ScF3(100) at its fivefold site, reaction Sc* + 3 F* + 3 Al(CH3)3(g) → Sc vacancy + Sc(CH3)3(g) + 3 AlF(CH3)2(g) at a top Sc atom (originally bonded to 5 F), 1.62 nm² cell | r2SCAN+rVV10 (remark: this method missed its lab check on which materials etch; the vacancy's form may be peculiar to r2SCAN+rVV10) | ΔE_overall per atom removed 7.05 eV
fluorine-terminated m-ZrO2(-111) with a F surface density of 18.0 nm⁻², reaction Zr* + 4 F* + 3 Sn(acac)2(g) → Zr vacancy + ZrF(acac)3(g) + 3 SnF(acac)(g) at a top Zr atom (originally bonded to already come out onto the surface, 6.4 Å from its site, and has 6 F), in a rebuilt form of the surface, 1.33 nm² cell | RPBE//r2SCAN+rVV10 (remark: r2SCAN+rVV10 missed its lab check on which materials etch; the surface has many rebuilt forms, and lower ones may exist; the surface is metastable, as it has a lower form) | ΔE_overall per atom removed 0.26 eV
bulk SnF4 [I4/mmm], etch reaction SnF4(s) + 3 Hhfac(g) → SnF(hfac)3(g) + 3 HF(g) | r2SCAN+rVV10 | ΔE_overall per atom removed 1.59 eV
ZnCl2(s) [Pna21], etch reaction ZnCl2(s) + 2 CH3OH(g) → Zn(OCH3)2(g) + 2 HCl(g) | rev-vdW-DF2//r2SCAN+rVV10 (remark: only r2SCAN+rVV10 has a lab check's verdict) | ΔE_overall per atom removed 3.23 eV
F-terminated β-Ga2O3(010) (11.6 F/nm²), reaction Ga* + 3 F* + NMe3(g) → Ga vacancy + GaF3(NMe3)(g) at a top Ga atom (originally bonded to 3 F and 2 O), 1.37 nm² cell | rev-vdW-DF2//r2SCAN+rVV10 (remark: not checked against measurements; the surface is metastable, as it has a lower form) | ΔE_overall per atom removed 2.19 eV
(01-12) surface of InF3, reaction In* + 3 F* + SiI4(g) → In vacancy + InF2I(g) + SiFI3(g) at a top In atom (originally bonded to 6 F), 1.17 nm² cell | r2SCAN+rVV10 (remark: this method missed its lab check on which materials etch) | ΔE_overall per atom removed 3.45 eV
Rh(111) with an adatom, reaction Rh* + 2 HCl(g) + 3 CO(g) → RhCl2(CO)3(g) + H2(g) at the added Rh atom (originally bonded to 3 Rh), 1.55 nm² cell | rev-vdW-DF2//r2SCAN+rVV10 (remark: not checked against measurements; its electronic state is in doubt; r2SCAN+rVV10's magnetism here may be an artefact) | ΔE_overall per atom removed -2.63 eV
β-PbF2 (111) surface, reaction Pb* + 2 F* + Si(CH3)3(OCH3)(g) → Pb vacancy + PbF(OCH3)(g) + SiF(CH3)3(g) at a top Pb atom (originally bonded to 7 F), 1.35 nm² cell | HSE06-D3(BJ)//r2SCAN+rVV10 (remark: r2SCAN+rVV10 missed its lab check on which materials etch; the vacancy's form may be peculiar to r2SCAN+rVV10) | ΔE_overall per atom removed 3.12 eV
(10-10) surface of LaCl3, reaction La* + 3 Cl* + CH3COOH(g) → La vacancy + LaCl2(CH3COO)(g) + HCl(g) at a top La atom (originally bonded to 8 Cl), 1.96 nm² cell | RPBE//r2SCAN+rVV10 (remark: r2SCAN+rVV10 missed its lab check on which materials etch) | ΔE_overall per atom removed 2.03 eV
F-terminated α-Al2O3(0001) (15.3 F/nm²), reaction Al* + 3 F* + Si(CH3)3(OCH3)(g) → Al vacancy + AlF2(OCH3)(g) + SiF(CH3)3(g) at a top Al atom (originally bonded to 3 O and 3 F), 1.37 nm² cell | r2SCAN+rVV10 (remark: this method missed its lab check on which materials etch) | ΔE_overall per atom removed 4.79 eV
chlorinated monoclinic HfO2(-111), with 9.2 Cl per nm², reaction Hf* + 4 Cl* + 2 CH3CN(g) → Hf vacancy + HfCl4(CH3CN)2(g) at a top Hf atom (originally bonded to 4 O and 3 Cl), 1.31 nm² cell | RPBE//r2SCAN+rVV10 (remark: not checked against measurements; includes the strain of a crowded layer; may include a rearrangement of the surface) | ΔE_overall per atom removed -3.03 eV
(01-12) face of α-AlF3 after addition of one AlF3 formula unit, reaction Al* + 3 F* + 2 pyridine(g) → AlF3(py)2(g) (py = pyridine) at the added Al atom (originally bonded to 5 F), 1.92 nm² cell | RPBE//r2SCAN+rVV10 (remark: not checked against measurements) | ΔE_overall per atom removed -0.12 eV
MgO(s) [Fm-3m], etch reaction MgO(s) + 2 HCl(g) + 2 CO(g) → MgCl2(CO)2(g) + H2O(g) | HSE06-D3(BJ)//r2SCAN+rVV10 (remark: only r2SCAN+rVV10 has a lab check's verdict) | ΔE_overall per atom removed 0.77 eV
Ru(0001) slab with an adatom, reaction Ru* + 3 HCOOH(g) → Ru(HCOO)3(g) + 1.5 H2(g) at the added Ru atom (originally bonded to 3 Ru), 1.57 nm² cell | r2SCAN+rVV10 (remark: not checked against measurements) | ΔE_overall per atom removed 0.58 eV
HfF4(s) [C2/c], etch reaction HfF4(s) + 4 C2H6(g) → Hf(C2H5)4(g) + 4 HF(g) | ωB97M-V//r2SCAN+rVV10 (remark: only r2SCAN+rVV10 has a lab check's verdict) | ΔE_overall per atom removed 12.72 eV
rutile-structured SnO2(110) after surface fluorination to 9.3 F/nm², reaction Sn* + 4 F* + 4 Sn(acac)2(g) → Sn vacancy + Sn(acac)4(g) + 4 SnF(acac)(g) at a top Sn atom (originally bonded to 5 O and 1 F), 1.29 nm² cell | r2SCAN+rVV10 (remark: this method missed its lab check on which materials etch; sensitive to the slab's thickness) | ΔE_overall per atom removed 5.27 eV
NiCl2(10-14) carrying one additional NiCl2 formula unit, reaction Ni* + 2 Cl* + 2 pyridine(g) → NiCl2(py)2(g) (py = pyridine) at the added Ni atom (originally bonded to 4 Cl), 1.44 nm² cell | RPBE//r2SCAN+rVV10 (remark: not checked against measurements; a structure isn't fully relaxed; another spin state is close in energy; its electronic state is in doubt) | ΔE_overall per atom removed -1.25 eV
NiO(s) [Fm-3m], etch reaction NiO(s) + 2 HCl(g) + 2 NMe3(g) → NiCl2(NMe3)2(g) + H2O(g) | rev-vdW-DF2//r2SCAN+rVV10 (remark: only r2SCAN+rVV10 has a lab check's verdict) | ΔE_overall per atom removed -1.64 eV
CuCl2(s) [C2/m], etch reaction CuCl2(s) + 2 pyridine(g) → CuCl2(py)2(g) (py = pyridine) | HSE06-D3(BJ)//r2SCAN+rVV10 (remark: only r2SCAN+rVV10 has a lab check's verdict) | ΔE_overall per atom removed -0.23 eV
clean In2O3(111) surface of the bixbyite phase, reaction In* + 3 HCl(g) + 2 NMe3(g) → In vacancy holding 3 H + InCl3(NMe3)2(g) at a top In atom (originally bonded to 5 O), 1.78 nm² cell | rev-vdW-DF2//r2SCAN+rVV10 (remark: not checked against measurements) | ΔE_overall per atom removed -3.68 eV
GaF3(01-12) carrying one additional GaF3 formula unit, reaction Ga* + 3 F* + CH4(g) → GaF2(CH3)(g) + HF(g) at the added Ga atom (originally bonded to 6 F), 2.01 nm² cell | RPBE//r2SCAN+rVV10 (remark: r2SCAN+rVV10 missed its lab check on which materials etch) | ΔE_overall per atom removed 1.44 eV
LiF(s) [Fm-3m], etch reaction LiF(s) + CH3CN(g) → LiF(CH3CN)(g) | r2SCAN+rVV10 | ΔE_overall per atom removed 2.19 eV
CoCl2(s) [R-3m], etch reaction CoCl2(s) + 2 CO(g) → CoCl2(CO)2(g) | rev-vdW-DF2//r2SCAN+rVV10 (remark: only r2SCAN+rVV10 has a lab check's verdict; another spin state is close in energy) | ΔE_overall per atom removed -0.44 eV
CaF2(s) [Fm-3m], etch reaction CaF2(s) + Hacac(g) → CaF(acac)(g) + HF(g) | rev-vdW-DF2//r2SCAN+rVV10 (remark: only r2SCAN+rVV10 has a lab check's verdict) | ΔE_overall per atom removed 3.61 eV
fluorinated (10-10)-oriented wurtzite ZnO, fluorine areal density 11.9×10¹⁴ cm⁻², reaction Zn* + 2 F* + iPrOH(g) → Zn vacancy + ZnF(OiPr)(g) + HF(g) at a top Zn atom (originally bonded to 4 F and 1 O), 1.34 nm² cell | ωB97M-V//r2SCAN+rVV10 (remark: r2SCAN+rVV10 missed its lab check on which materials etch; the surface is metastable, as it has a lower form) | ΔE_overall per atom removed 2.99 eV
amorphous AlOF, reaction Al* + 3 F* + pyridine(g) → Al vacancy + AlF3(py)(g) (py = pyridine) at a top Al atom (originally bonded to 4 F and 2 O), in a rebuilt form of the surface, 1.39 nm² cell | r2SCAN+rVV10 (remark: not checked against measurements; one site of one small amorphous model) | ΔE_overall per atom removed 3.58 eV
Mo(110) slab with an adatom, reaction Mo* + Hhfac(g) → Mo(hfac)(g) + 0.5 H2(g) at the added Mo atom (originally bonded to 4 Mo), 1.75 nm² cell | RPBE//r2SCAN+rVV10 (remark: not checked against measurements) | ΔE_overall per atom removed 3.03 eV
MnO(s) [R-3m], etch reaction MnO(s) + 2 Hacac(g) → Mn(acac)2(g) + H2O(g) | rev-vdW-DF2//r2SCAN+rVV10 (remark: only r2SCAN+rVV10 has a lab check's verdict) | ΔE_overall per atom removed 0.29 eV
β-ZrF4 (100) surface, reaction Zr* + 4 F* + H2(g) → Zr vacancy + ZrHF3(g) + HF(g) at a top Zr atom (originally bonded to 6 F), 1.54 nm² cell | rev-vdW-DF2//r2SCAN+rVV10 (remark: r2SCAN+rVV10 missed its lab check on which materials etch) | ΔE_overall per atom removed 4.77 eV
YF3(s) [Pnma], etch reaction YF3(s) + 3 CH3OH(g) → Y(OCH3)3(g) + 3 HF(g) | RPBE//r2SCAN+rVV10 (remark: only r2SCAN+rVV10 has a lab check's verdict) | ΔE_overall per atom removed 4.48 eV
amorphous HfF4, reaction Hf* + 4 F* + 2 HCl(g) → Hf vacancy + HfF2Cl2(g) + 2 HF(g) at a top Hf atom (originally bonded to 6 F), 1.39 nm² cell | r2SCAN+rVV10 (remark: this method missed its lab check on which materials etch; one site of one small amorphous model) | ΔE_overall per atom removed 3.36 eV
PdCl2(s) [Pnnm], etch reaction PdCl2(s) + PMe3(g) → PdCl2(PMe3)(g) | r2SCAN+rVV10 | ΔE_overall per atom removed -0.35 eV